DFT results

Formula	Space group	Case	Method	Remark	Result
HfSnS₄	P2₁/m	-	SCAN	-	calculated bandgap 1.53 eV
CoPt₆Sn	P4/mmm	-	r2SCAN+rVV10	-	DOS within ~0.4 eV of E_F 0.674 states/eV per atom; highest spin magnetic moment among all atomic sites 2.428 μB
HfZrTiPtS₈	P2/m	-	HSE06+D3	-	calculated bandgap 1.34 eV
Sc₂ZrS₃	P6₃/mmc	neutral interstitial S (Sᵢ), 36-atom host supercell	OFR2	-	DOS within ~0.4 eV of E_F 0.495 states/eV per atom
SbBO3	-	Zn substituting for Sb in a sheet, 1 in 6	DFT (PBEsol)	doubtful	net spin magnetic moment per cell 0.167 μB; highest spin magnetic moment among all atomic sites 0.026 μB
La₃Pt₄Zn₃Cd	Cm	-	DFT (r2SCAN)	-	mean interatomic distance between zinc and its 10 nearest neighbouring atoms 2.961 Å; mean interatomic distance between cadmium and its 10 nearest neighbouring atoms 3.034 Å
Ti₂Pt₃S₅Se₅	P3m1	neutral vacancy on the S sublattice (V_S) (site 3 of 5), 45-atom host supercell	HSE06+D3(BJ)	doubtful: the average over energy may be far from the value at the Fermi level itself, and can even change the other way	DOS within ~0.4 eV of E_F 0.196 states/eV per atom
Fe₄PtNi₃	R3m	-	PET-OMat-S (machine-learned potential)	-	elastic constant C44 46.70 GPa; Poisson's ratio (Voigt–Reuss–Hill average) 0.346; polycrystalline longitudinal sound velocity 5.205 km/s; transverse elastic wave velocity in the polycrystal 2.523 km/s; Debye temperature Θ_D from the average sound velocity 370.8 K
K₂CuVS₄	Fddd	Cl dopant on a S site (Cl_S), sublattice concentration 1/16	hybrid DFT (HSE06)	-	substitution energy E_sub -0.63 eV
BaAgZn₂(11-20)	R3m	d_slab = 11.2 Å	DFT-LDA	-	workfunction 3.24 eV
lanthanum oxide (La₂O₃)	R-3c	N dopant on an O site (N_O), sublattice concentration 1/18	hybrid DFT (HSE06)	-	length of lattice vector a 6.237 Å; c 15.76 Å; mean distance between the dopant and its 4 nearest neighbours 2.518 Å; ΔV_atom/V_atom 0.641 %
Zn₄HfSnO₈	P2/m	F dopant on an O site (F_O) (next to 2 Sn and 2 Zn), sublattice concentration 1/16	DFT (r2SCAN)	-	length of lattice vector a 5.227 Å; b-axis length 3.286 Å; c 9.732 Å; mean distance between the dopant and its 4 nearest neighbours 2.259 Å; ΔV_atom/V_atom 2.737 %